Computed values

[r2SCAN] RbRu2S2 (space group I4/mmm, #139), (001) face: work function φ = 1.78 eV